DFT results

We ran MACE-MPA-0 (machine-learned potential) on orthorhombic SnHgMn2 in Pmmm, #47 (+4.5% (100) biaxial strain) and found that its strain energy Es is 17.04 meV per atom and its mean in-plane normal stress in the tension-positive convention is 3.456 GPa.

We ran DFT (PBE) on tetragonal Nb2SiN in P4/mmm, #123 and found that its single-crystal elastic constant C13 is 88.07 GPa, its single-crystal elastic constant C33 is 384.0 GPa, its single-crystal elastic constant C44 is 65.00 GPa, its Poisson's ratio νH in the Hill approximation is 0.289, its vL (polycrystal) is 6.872 km s⁻¹ and its vt (polycrystal) is 3.741 km s⁻¹.